Computed values

Q: What does PBEsol on rescaled r2SCAN geometries give for the Ti-N pair (Ti on Al's site and interstitial N) in copper dialuminide (CuAl2) [I4/mcm] (θ phase structure, 96-site supercell, 3.99 Å apart, sharing no host neighbours, N beside 4 Al) (remark: not checked against measurements)?
A: The binding energy (positive if they attract) is -0.245 eV.

Q: What does rev-vdW-DF2 on r2SCAN+rVV10 geometries give for one Cd atom on a free-standing octahedral (1T) PtS2 monolayer missing one S atom from the upper face and a nearest S atom from the lower face (remark: the same calculation in r2SCAN+rVV10 missed its lab check; the empty opening is metastable)?
A: The binding energy (at its deepest site, against the free atom, positive if bound) is 0.89 eV, the energy relative to the free atom (at the transition state for passing through) is 0.47 eV, the energy relative to an adatom on the pristine sheet (at its deepest site) is -0.78 eV and the energy relative to an adatom on the pristine sheet (at the transition state for passing through) is 0.58 eV.

Task: estimate the PBEsol on rescaled r2SCAN geometries result for the B-H pair (interstitial B and interstitial H) in molybdenum (Mo) [Im-3m] (108-site supercell, 3.60 Å apart, sharing 1 host neighbour, B beside 6 Mo, H beside 4 Mo) (remark: not checked against measurements).
Answer: binding energy (positive if they attract) 0.086 eV

Q: What does HSE06+rVV10 on r2SCAN+rVV10 geometries give for single Ca atom on freestanding 1H-MoSe2 monolayer with two adjacent Se column vacancies (four Se atoms missing) (remark: the same calculation in r2SCAN+rVV10 missed its lab check)?
A: The binding energy (at its deepest site, against the free atom, positive if bound) is 4.53 eV, the energy relative to the free atom (at the transition state for passing through) is -3.55 eV, the energy relative to an adatom on the pristine sheet (at its deepest site) is -3.31 eV and the energy relative to an adatom on the pristine sheet (at the transition state for passing through) is -2.33 eV.